DFT results

Task: estimate the PBEsol result for LaHfRh2 (space group P4/mmm).
Answer: bulk modulus B 132 GPa

Q: What does PBEsol give for MgLa2N2 (space group I4/mmm)?
A: The bulk modulus B is 93 GPa.

Q: What does PET-OMAD-S (machine-learned potential) give for BaAl2C2 (space group P-3m1)?
A: The bulk modulus B is 104 GPa.

Q: What does PBEsol give for T2-MgAl2C2 (space group P-3m1)?
A: The bulk modulus B is 139 GPa.